Simulation summary

* hexagonal CaAgP (No. 189): r2SCAN with HSE06 band edges p-type Fermi-level pinning energy relative to the valence band maximum -1.04 eV, EC − EF at the n-type dopability limit -0.25 eV
* tetragonal Mg2VRh5B2 (110) (No. 127), top layer 2 Rh, then Mg2Rh2B2: r2SCAN work function φ 4.01 eV
* trigonal ZnMnS2 (11-20) (No. 156), top layer ZnMnS2, then ZnMnS2: r2SCAN E_surf 0.54 J/m2
* hexagonal ThPtGa (No. 189), Si in dilute solid solution: r2SCAN (remark: it replaces Ga) E_sol at the solubility limit 0.72 eV, volume change -1.4 Å³ per solute atom
* monoclinic PuP2O6F2 (No. 12): r2SCAN+rVV10 E_vac − E_CBM (monolayer) 6.23 eV, M_tot (monolayer) 4 μB per formula unit, monolayer thickness between outermost atomic centers 6.09 Å, basal spacing of the crystal 5.45 Å, nearest atom-pair distance across the interlayer gap 2.98 Å
* SrMgSbF (P4/nmm), Sb vacancy: r2SCAN with HSE06 band edges emission bandwidth at 300 K for hole capture by a center of charge 0 0.34 eV
* orthorhombic Mn2CoGe (No. 44), Ga in dilute solid solution: r2SCAN (remark: it replaces Ge; with a chemical potential of -0.23 eV for the replaced atom) solution energy referenced to the solute's elemental chemical potential -0.66 eV
* monoclinic Ca2WO5 (001) (No. 5), top layer O, then Ca, from the bulk band edges: HSE06 ionization potential (IP) 6.19 eV
* CuSc0.1Al0.9O2 (No. 166), random-alloy phase: r2SCAN formation energy -2.30 eV per atom
* tetragonal Ba2ScO3F (No. 107), point defect Cr_Sc: HSE06 trap level Et − Ev (2+/3+) 0.17 eV, trap depth Ec − Et (2+/3+) 4.87 eV, trap level Et − Ev (+/2+) 1.04 eV, trap depth Ec − Et (+/2+) 4.00 eV, trap level Et − Ev (0/+) 1.75 eV, trap depth Ec − Et (0/+) 3.29 eV
* orthorhombic Ba2PdPtIn4 (100) (No. 38), top layer half a plane of In, then In and BaPt: r2SCAN work function φ 4.19 eV
* CaInF5 (C2/c), Li on Ca's site, in the growth that favours it most: r2SCAN with HSE06 band edges (remark: further charges may be stable) defect formation energy of the +1 charge state for EF at the valence band edge 1.41 eV, defect formation energy of the 0 charge state for EF at the valence band edge 0.88 eV, defect formation energy of the -1 charge state for EF at the valence band edge 3.88 eV